Calculated properties

Calculations on ZnGa6SiN8 [Pm] with MACE-MPA-0+D3(BJ) (machine-learned potential) (remark: without LO-TO splitting) yield a highest optical phonon frequency at Γ of 858 cm^-1. Calculations on Cu2InScO4 [P-31m] with GLLB-SC yield a mh* (harmonic average over directions) of 2.518 m_0.